{"formula": "Co (cobalt metal)", "sg": "Fm-3m, No. 225", "case": "Br hopping between interstitial positions, ferromagnetic, on the way Br takes a site of Co and pushes that atom out, under 1 bar each of HBr and H2, as if the solution stayed dilute and no compound formed", "xc": "RPBE + harmonic transition-state theory", "remark": "not checked against measurements; the small cell strains the interstitial, raising its energy; the small cell strains the saddle, raising its energy; one saddle of the network is mostly a move of host atoms, with an assumed prefactor", "common logarithm of the permeability coefficient in atoms per metre per second at 100 °C": -80.4, "common logarithm of the permeability coefficient in atoms per metre per second at 400 °C": -36.4, "common logarithm of the permeability coefficient in atoms per metre per second at 800 °C": -15.9}
{"formula": "bare Cu(110) slab", "case": "C atom (in C6H5CoO; bonded to H, 2 C and Co, and to Cu of the surface; one of 2 alike) of the adsorbed product of the step CoCp(CO)2 → Co(C5H5)(CO)* + CO*, 0.93 nm⁻² coverage", "xc": "PBEsol ΔSCF on r²SCAN+rVV10 geometries", "remark": "not checked against measurements; the product may have lower forms", "core-level C 1s binding-energy shift (relative to C bonded to H, 2 C and Co in gaseous CoCp(CO)2, after adding the adsorbate-free surface's work function) [eV]": -1.74}
{"formula": "an extra Al atom in amorphous Hf2Si2O5N2", "case": "mean over cells' lowest sites", "xc": "HSE06 on r²SCAN geometries", "remark": "not checked against measurements; a learned potential made the glass; charge or spin leaves the guest in some cells; a charge between them is left out, as it didn't stay on the guest", "(+3/+1) CTL above the VBM [eV]": 2.69}
{"formula": "SiFI2* → SiI2* + F* on the Mo/Si-terminated (110) surface of tetragonal MoSi2", "xc": "r²SCAN+rVV10//rev-vdW-DF2", "remark": "the same calculation in rev-vdW-DF2 missed its lab check", "forward activation barrier from the adsorbed reactant [eV]": 1.52}
{"formula": "As-doped ZnO (P63mc, 6.25% of Zn sites substituted, 2.6×10²¹ cm⁻³)", "case": "periodic array of neutral dopants, undoped r2SCAN lattice, site symmetry m, no SOC", "xc": "HSE06 on r²SCAN geometries", "remark": "this method missed its lab check; the Fermi level is uncertain", "height of the Fermi level above the valence band top [eV]": 4.099, "increase in the optical gap ΔE_g,opt [eV]": 1.824}
{"formula": "c-boron nitride", "case": "Zn replacing B, charge 0, spin 1/2, about C3v symmetry, nucleus: N with 4 B at 1.55 to 1.57 Å, 5.36 Å from the atom with the most spin, mean of 3 alike", "xc": "r²SCAN on HSE06 geometries", "remark": "in a test radical the isotropic part was over 25% off the all-electron value", "¹⁴N isotropic hyperfine coupling constant [MHz]": 1.71, "axial part b of the ¹⁴N hyperfine interaction (A∥ = a_iso + 2b) [MHz]": 0.96}
{"formula": "CHCCHCCHO* → CHCCHCCO* + H* on Rh(100)", "xc": "RPBE//rev-vdW-DF2", "remark": "not checked against measurements", "reaction energy for separately adsorbed reactants and products [eV]": -0.23}
{"formula": "4H-carborundum", "case": "Al–Cl complex (AlSi–ClC), 4H polytype, charge +2, on the Si site with 4 C at 1.88 to 1.89 Å and the C site with 4 Si at 1.89 Å, atom: C with 3 Si at 1.85 to 1.88 Å and 1 Al at 1.91 Å, 1.9 Å from the defect", "xc": "r²SCAN ΔSCF", "remark": "such values missed their lab check", "C 1s BE shift referenced to the same crystallographic site in the pristine host [eV]": 0.15, "C 1s BE shift referenced to the mean over C sites in the pristine host [eV]": 0.13, "initial-state contribution to the C 1s core-level shift relative to the same site in the perfect crystal [eV]": 0.14, "ΔE_B(C 1s) due to final-state effects (vs. the same site in the pristine host) [eV]": 0.01}
{"formula": "an extra K atom in amorphous Ru50Zr50", "case": "relaxed from the largest voids, mean over sites", "xc": "PBEsol on r²SCAN geometries", "remark": "the same calculation in r2SCAN missed its lab check; a learned potential made the glass; single hops understate the barrier to diffusion", "activation energy of the lowest-barrier elementary jump [eV]": 1.17}
{"formula": "Si(100)-(2×1), with one Cl on each dimer atom", "case": "N atom (in C4H11N; bonded to 2 H and C, and to Si of the surface; donating 2 H bonds to Cl) of reacted tBuNH2 (bonded to the surface, from which Cl came loose), coverage 0.85 per nm²", "xc": "r²SCAN+rVV10", "remark": "other products may be lower", "d_min(N–H) [angstrom]": 1.03, "d_max(N–H) [angstrom]": 1.04, "bond length d(N-C) [angstrom]": 1.54, "length of the N-Si bond to the substrate [angstrom]": 1.90, "minimum d(H···A) for hydrogen bonds donated to Cl [angstrom]": 2.09, "vertical distance above the highest heavy atom of the adsorbate-free surface [angstrom]": -0.2}
{"formula": "diamond(100)-(2×1), with one H on each dimer atom", "case": "etch step (*C)2(*CH)CH + HF(g) + HF(g) → (*C)2(*CH)CF + HF(g) + H2(g) (HF replacing H, with a second HF as the proton's relay), 1.01 nm² cell", "xc": "RPBE//r²SCAN+rVV10", "remark": "r2SCAN+rVV10 missed its lab check on barriers; the saddle may be that of another motion", "E_a (from the adsorbed state) [eV]": 3.14, "TS energy relative to isolated reactants [eV]": 3.01, "reverse activation energy relative to the adsorbed products [eV]": 2.31}
{"formula": "Co(tmeda)Cl2 adsorbed on Co/Si-terminated CoSi(100) precovered with 20.5 Co per nm²", "case": "1.56 nm² cell, tmeda: tetramethylethylenediamine", "xc": "optB88-vdW//rev-vdW-DF2", "remark": "the same calculation in rev-vdW-DF2 missed its lab check on clean surfaces; an adsorbed state may be short-lived; it may split as it lands", "adsorption energy E_ads (negative = bound) [eV]": -3.27}
{"formula": "clean tungsten (110) surface", "case": "reaction W(CO)6 → W(CO)5* + CO* (dissociative adsorption), 1.13 nm² surface cell", "xc": "rev-vdW-DF2//r²SCAN+rVV10", "remark": "r2SCAN+rVV10 missed its lab check on barriers; a barrierless path may exist; a higher saddle may lie on the way; a lower path may exist; the saddle covers only a later part of the step; the saddle covers only part of the step", "activation energy for the back reaction [eV]": 0.56}
{"formula": "C on N's site with added H near the interface of Al2O3 on GaN(0001)", "case": "4.1 Å into the GaN from interface 1, the Ga face, (0001), of GaN against Al2O3", "xc": "r²SCAN", "remark": "one site in one model; one charge is only metastable; the same calculation in HSE06 missed its lab check", "ε(+1/0) − E_VBM, GaN [eV]": -0.79}
{"formula": "YAl3N4", "sg": "Cm, No. 8", "case": "Cd substitutional on Y (CdY), ordered alloy", "xc": "HSE", "remark": "not checked against measurements", "emission linewidth at 300 K for electron capture by the 0 charge state [eV]": 0.52}
{"formula": "alpha-gallium mononitride", "case": "Li–Mn complex (LiGa–MnGa), charge -2, spin 2, about Cs symmetry, nucleus: Ga with 4 N at 1.93 to 1.96 Å, 3.23 Å from the atom with the most spin, mean of 2 alike", "xc": "HSE", "remark": "the isotropic part lacks core polarization", "smallest-magnitude principal value of the ⁶⁹Ga hyperfine tensor [MHz]": 11.3, "⁶⁹Ga principal hyperfine coupling constant (second largest in magnitude) [MHz]": 12.1, "gallium-69 hyperfine parameter along the principal axis of strongest coupling [MHz]": 13.9}
{"formula": "amorphous In-Ga-Zn oxide (In:Ga:Zn = 1:2:1)", "case": "O atom (bonded to 3 In and 1 Ga at 1.89 to 2.49 Å), defect-free, quenched sample 7", "xc": "HSE06 on r²SCAN geometries", "remark": "such values missed their lab check; a learned potential made the glass", "¹⁷O C_Q [MHz]": -1.66}
{"formula": "amorphous gallium zinc oxide with an atomic Ga:Zn ratio of 5:1", "case": "O atom (neighbours Ga at 1.86 Å (which has 4 O), Ga at 1.90 Å (5 O), Ga at 2.13 Å (5 O), Zn at 2.15 Å (3 O); 3.45 Å from the defect) at an O vacancy (charge 0; the missing O was bonded to 2 Ga and 1 Zn; nearest metals Zn at 1.6 Å, Ga at 1.7 Å, Ga at 1.7 Å, Ga at 3.2 Å and Ga at 3.7 Å)", "xc": "HSE06 on r²SCAN geometries", "remark": "such values missed their lab check; a learned potential made the glass", "¹⁷O C_Q [MHz]": -1.99, "asymmetry parameter of the nuclear quadrupole interaction": 0.57}
{"formula": "monoclinic zirconium(IV) oxide", "sg": "P21/c, No. 14", "case": "N–Y complex (NO–YZr), charge +3, spin 1/2, on the O site with 3 Zr at a mean 2.09 Å, about C1 symmetry, nucleus: Zr with 7 O at 2.02 to 2.31 Å and 1 N at 2.62 Å, 2.62 Å from the atom with the most spin", "xc": "HSE", "remark": "the isotropic part is numerically unsure by about 3 MHz; the isotropic part lacks core polarization", "smallest-magnitude principal value of the ⁹¹Zr hyperfine tensor [MHz]": -8.20, "⁹¹Zr principal hyperfine coupling constant of intermediate magnitude [MHz]": -9.47, "zirconium-91 principal hyperfine coupling (largest in magnitude) [MHz]": -12.0}
{"formula": "gaseous ZnH(vinyl)", "case": "name: hydrido(vinyl)zinc", "xc": "binary-encounter-Bethe (BEB) theory on G0W0 levels//ωB97X-D3(BJ)", "remark": "not checked against measurements", "total cross section for ionization by electron impact at 12 eV [Å²]": 0.496, "total cross section for ionization by electron impact at 15 eV [Å²]": 1.55, "total cross section for ionization by electron impact at 20 eV [Å²]": 3.36, "total cross section for ionization by electron impact at 30 eV [Å²]": 5.97, "total cross section for ionization by electron impact at 50 eV [Å²]": 8.09, "total cross section for ionization by electron impact at 70 eV [Å²]": 8.61}
{"formula": "surface reaction HCOOH(ads) → HCO(ads) + OH(ads) on (CH3)3CN-covered Mo(321) (3.0 (CH3)3CN per nm²)", "case": "surface cell area 1.67 nm²", "xc": "rev-vdW-DF2", "remark": "this method missed its lab check on clean surfaces' barriers; the layer has a lower arrangement that the search missed; counts from the reactant's rearranged layer; the top may be too high, as its layer is in a higher form than the reactant's; the search may have missed a lower arrangement of the layer", "reverse activation barrier from the separately adsorbed products [eV]": 2.21}
{"formula": "gaseous LaPhCl2", "case": "name: dichloro(phenyl)lanthanum", "xc": "G0W0@ωB97X-D3(BJ)//ωB97X-D3(BJ)", "remark": "not checked against measurements", "binding energy of occupied level 7 counted down from the HOMO, degenerate levels counted once [eV]": 11.8, "binding energy of occupied level 8 counted down from the HOMO, degenerate levels counted once [eV]": 12.5, "binding energy of occupied level 9 counted down from the HOMO, degenerate levels counted once [eV]": 12.8, "binding energy of occupied level 10 counted down from the HOMO, degenerate levels counted once [eV]": 13.6, "binding energy of occupied level 11 counted down from the HOMO, degenerate levels counted once [eV]": 14.8, "binding energy of occupied level 12 counted down from the HOMO, degenerate levels counted once [eV]": 15.2}
{"formula": "clean TiN(100) surface", "case": "W atom (in C5O5W; bonded to 5 C, and to Ti of the surface) of the adsorbed product of the step W(CO)6 → W(CO)5* + CO*, 0.86 nm⁻² coverage", "xc": "PBEsol ΔSCF on r²SCAN+rVV10 geometries", "remark": "its lab check passed, but had no case like this; the program warned about the relaxation's electronic state; its calibration, in a metal, may not carry over; the product may have lower forms; less sure for a transition metal in a compound", "W 4f7/2 binding energy (referenced to the Fermi level, calibrated to one measured line) [eV]": 31.15}
{"formula": "non-crystalline Ga2O3", "case": "O atom (bonded to 3 Ga; 2.42 Å from the defect) at an O vacancy (charge +2; the missing O was bonded to 4 Ga; nearest metals Ga at 2.0 Å, Ga at 2.1 Å, Ga at 2.5 Å, Ga at 2.7 Å and Ga at 3.1 Å)", "xc": "LAK on r²SCAN geometries", "remark": "such values missed their lab check; a learned potential made the glass", "¹⁷O C_Q [MHz]": 5.75}